DFT results

optB88-vdW//rev-vdW-DF2 run on SiH2OC(CF3)(CHC(CF3)(O))(ads) → SiHOC(CF3)(CHC(CF3)(O))(ads) + H(ads) on Rh(100) (remark: the same calculation in rev-vdW-DF2 missed its lab check; the saddle is mainly another motion than the bond's breaking; further bonds break past the saddle) finished: activation barrier from the adsorbed reactant = 0.04 eV
r2SCAN+rVV10//rev-vdW-DF2 run on the reaction CH3CH(CH3)OH* → CH3CH(CH2)OH* + H* on Ru(0001) precovered with 9.8 CO per nm², 1.02 nm² cell (remark: the same calculation in rev-vdW-DF2 missed its lab check on clean surfaces' barriers) finished: activation barrier from the adsorbed reactant = 1.00 eV, energy of the transition state less that on the clean surface, both relative to the gas = 0.29 eV
rev-vdW-DF2 run on reaction Al(acac)Cl* → Al(acac)* + Cl* on Al-terminated NiAl(100), acac: acetylacetonate (remark: this method missed its lab check; an earlier saddle may be higher) finished: activation barrier from the adsorbed reactant = 0.58 eV
RPBE//rev-vdW-DF2 run on the reaction CH3CH(CH3)OH* → CH3CH(CH2)OH* + H* on Ir(111) precovered with 7.8 CO per nm², 1.03 nm² cell (remark: the layer rearranges into a higher form than its reference, and a lower one may exist; the reactant is unbound in this method, so this means little) finished: activation barrier from the adsorbed reactant = 1.38 eV
r2SCAN+rVV10//rev-vdW-DF2 run on reaction AlCl3* → AlCl2* + Cl* on Al-terminated RuAl(100) precovered with 2.5 Me-amd per nm², 1.61 nm² cell, Me-amd: N,N'-dimethylacetamidinate (remark: the same calculation in rev-vdW-DF2 missed its lab check on clean surfaces' barriers; the layer rearranges into a higher form than its reference, and a lower one may exist; the barrier may be too high, as the path starts above the reactants' lowest state; the saddle has no imaginary mode on a rigid slab) finished: activation barrier from the adsorbed reactant = 0.59 eV
rev-vdW-DF2 run on reaction Mo((CH3)3CN)(N(CH3)2)* → Mo((CH3)3CN)* + N(CH3)2* on Mo/Si-terminated tetragonal MoSi2(110) (remark: this method missed its lab check) finished: activation barrier from the adsorbed reactant = 1.51 eV